AuAgC2O6 (R-3, no. 148), superlattice with a 1 + 1 repeat by rSCAN (remark: doubtful: it includes the strain energy of another functional's geometry) -> formation energy -0.82 eV per atom
YSiGe (P2/c, no. 13), superlattice with a 2 + 2 repeat by HSE06 -> formation energy -0.55 eV per atom